Simulation summary

formula & system & functional & remark & energy of reaction for the conversion [eV] \\
\hline
ZnO(101̄0) (wurtzite, P6_3mc, bare surface) & reaction Zn* + ZrCl4(g) → [1 Zr in Zn's place, with 2 Cl adsorbed]* + ZnCl2(g) at a top Zn atom (originally bonded to 3 O), lateral cell area of 1.34 nm² & r2SCAN+rVV10 & not checked against measurements & -2.75 \\